Calculated properties

Zr8In4Al3Ga [I4/mmm] by LAK (remark: doubtful: it includes the strain energy of another functional's geometry) => formation energy -0.44 eV per atom
PbCd2S3 [P3m1, trigonal] by PBEsol => formation energy -0.49 eV per atom
BaCaScNbO6 [R3] by SevenNet-0 (machine-learned potential) => formation energy -3.09 eV per atom
Ta4V2FeRu [P4/mmm, tetragonal] by PBEsol => formation energy -0.21 eV per atom
Rb2PbSb2 [Ibam, orthorhombic] by rVV10 (remark: doubtful: it includes the strain energy of another functional's geometry) => formation energy -0.24 eV per atom
SnW3S7Te [P3m1, trigonal] by SCAN+rVV10 => formation energy -0.52 eV per atom
AgCNTe [Pnnm] by HSE06 => formation energy 0.31 eV per atom
K4ThS4 [C2/m, monoclinic] by PBEsol => formation energy -1.47 eV per atom
LiBa2RuO6 [Fm-3m, cubic] by HSE06 => formation energy -1.77 eV per atom
ZrCu2Sn [P63/mmc, hexagonal] by LAK => formation energy -0.22 eV per atom
C8H6Cl4 [P-1, triclinic] by LDA (remark: doubtful: it includes the strain energy of another functional's geometry) => formation energy -0.20 eV per atom
Rb2Au2SeS5 [C2, monoclinic] by r²SCAN => formation energy -0.56 eV per atom